DFT results

| crystal | space group | case | method | remark | binding energy of interstitial Ar to the vacancy (positive if they attract, without zero-point energy) [eV] | binding energy of interstitial Ar to the vacancy (positive if they attract, with zero-point energy from r2SCAN) [eV] |
|---|---|---|---|---|---|---|
| CuAl2 | I4/mcm | Ar trapped at a vacancy of Al, Ar next to 11 Al and 4 Cu | PBEsol on rescaled r2SCAN geometries | not checked against measurements; the small cell strains the interstitial, raising its energy | 2.76 | 2.76 |